DFT results

formula & symmetry & functional & width of hyperbolic range [eV] & mean interband ε2 from 800 to 2500 nm \\
\hline
Ca2Ni3PdSb4 & P-4m2 & r²SCAN & 0.00 & 31 \\
Rb2MgTlSb2 & Ibam & r2SCAN+rVV10 & 0.42 & 3.6 \\
Ba3Rh2Sn3 & Cmcm & r²SCAN & 0.00 & 27 \\
CuAg2Zn5 & I4/mmm & r²SCAN & 0.00 & 18 \\
Sc3Zr3IrTe2 & P-62m & r²SCAN & 0.00 & 37 \\
SrPt2InSn & P2_1/m & r²SCAN & 0.00 & 39 \\
Y2MgAu3Ga4 & P-4m2 & r²SCAN & 0.00 & 28 \\
Cu2AuSi & Pmmm & r²SCAN & 0.00 & 45 \\